Within RS-DDH, ordered Ga$_{0.5}$Al$_{0.5}$P$_{0.75}$As$_{0.25}$ (P3m1) is found to have a calculated widest gap near the Fermi level of 2.144 eV and a calculated gap between filled and empty levels of 2.144 eV.
A substitutional sulfur impurity at the antimony site (SSb) in U$_{2}$SbN$_{2}$ (P-3m1) (1 of 6 replaced) was studied in PBEsol, where its lattice constant a equals 3.809 Å, its lattice constant c equals 7.020 Å, its mean distance from the doped site to its 18 nearest neighbours equals 3.402 Å and its change in volume per atom equals -1.905 %.
Rh$_{3}$InGaS$_{2}$ (R-3m) was studied in mBEEF, where its density of states within about 0.4 eV of the Fermi level equals 0.381 states/eV per atom.
Within r²SCAN, La2Co4SiGeN2 (Amm2) is found to have a density of states within about 0.4 eV of the Fermi level of 0.604 states/eV per atom, a spin polarisation near the Fermi level of -26.95 %, a shear modulus (Hill average) of 75.99 GPa, a Young's modulus (Hill average) of 194.4 GPa, a largest spin moment on one atom of 1.190 μB and an energy of mixing from LaCo2GeN and LaCo2SiN in the Cmcm structure of -1.826 meV/atom.
Within r²SCAN, Pb3CdS4 (Imm2) (remark: doubtful) is found to have a mean electron mass of 0.49 electron masses.
Within r²SCAN, a (11-20) film of V2IrC (about 7 Å thick (on the ordered crystal's own axes), with Cu for the outermost Ir) is found to have a density of states within about 0.2 eV of the Fermi level of 0.759 states/eV per atom.
Within PBEsol, a neutral phosphorus monovacancy (VP) (next to 1 Al, 1 Ga and 2 In) in ordered In$_{0.2}$Ga$_{0.4}$Al$_{0.4}$P (Cm) (pure-element reservoirs, 30-atom supercell) is found to have a defect formation energy of 2.8 eV.
Within LDA, Ir$_{2}$Cu$_{2}$S$_{5}$O (P1) is found to have a density of states within about 0.4 eV of the Fermi level of 0.578 states/eV per atom.